ordered Si2.5Ge0.5C2 [Cm] (+4.5% shear, axes [100] and [010]) was studied in DFT-PBE, where its average nearest-neighbor distance equals 1.854 Å, its shortest C–neighbor distance in the first coordination shell equals 1.590 Å and its distance from C to its farthest first-shell neighbor equals 2.021 Å.
ordered AlP0.5As0.5 [P3m1] (+3.6% shear, axes [0001] and [1-100]) was studied in DFT (r2SCAN), where its average nearest-neighbor distance equals 2.397 Å, its shortest P–neighbor distance in the first coordination shell equals 2.382 Å and its distance from P to its farthest first-shell neighbor equals 2.409 Å.
ordered Sn0.2Si0.8 [Cm] (+2.4% (001) biaxial strain, out-of-plane dimension fixed) was studied in DFT-PBEsol, where its average nearest-neighbor distance equals 2.421 Å, its shortest Sn–neighbor distance in the first coordination shell equals 2.549 Å and its distance from Sn to its farthest first-shell neighbor equals 2.616 Å.
Sn2NiCu5 [Pmm2] (+2.4% axial strain along [001] at fixed cross-section) was studied in DFT (r2SCAN), where its average nearest-neighbor distance equals 2.608 Å, its shortest Cu–neighbor distance in the first coordination shell equals 2.565 Å and its distance from Cu to its farthest first-shell neighbor equals 3.069 Å.
Rb4FeSbCl12 [P4/mmm] (-3% biaxial strain in the (001) plane, other dimensions held) was studied in DFT-PBE, where its average nearest-neighbor distance equals 2.627 Å, its shortest Cl–neighbor distance in the first coordination shell equals 2.390 Å and its distance from Cl to its farthest first-shell neighbor equals 2.438 Å.
Within DFT-PBEsol, Cr2S3 [R-3] (on the lattice of Cr2Se3) is found to have an average nearest-neighbor distance of 2.399 Å and an average of the 4 shortest interatomic distances from the S site of 2.433 Å.
Within DFT-PBE, a nanosheet of InSbTe3 (in the BiSbTe3 lattice) is found to have an average nearest-neighbor distance of 3.008 Å, a vertical height h between the lowest and highest atoms of 7.125 Å and an average of the 6 shortest interatomic distances from the In site of 3.077 Å.
Within DFT-PBEsol, ordered In0.5Ga0.5N [Cm] (+5.4% shear, axes [100] and [010]) is found to have an average nearest-neighbor distance of 1.996 Å, a shortest Ga–neighbor distance in the first coordination shell of 1.922 Å and a distance from Ga to its farthest first-shell neighbor of 2.032 Å.